Q: What does LDA give for Al3NiTe4Br4 (P1, #1) (remark: doubtful: it includes the strain energy of another functional's geometry)?
A: The energy of mixing from NiTeBr and AlTeBr in the C2/m structure is 13.55 meV/atom.